| compound | system | theory | remark | log10(reaction probability per collision from the gas) at 300 °C, site blocking by the layer ignored |
|---|---|---|---|---|
| elementary step (CH3)2NNH2* → CH3N(CH2)NH2* + H* on the Ru(0001) surface precovered by 1.9 chd nm⁻² | 1.59 nm² cell, chd: 1,3-cyclohexadiene | harmonic transition-state theory on rev-vdW-DF2 | this method missed its lab check on clean surfaces' barriers; any barrier to entering the layer is left out; may be too fast, as any rise to the separated fragments isn't counted | 0.0 |
| reaction MoHCp(CO)3* → MoCp(CO)3* + H* on Mo(110) precovered with 9.1 CO per nm² | surface cell area 1.75 nm² | harmonic transition-state theory on RPBE//rev-vdW-DF2 | any barrier to entering the layer is left out; may be too fast, as any rise to the separated fragments isn't counted | -3.5 |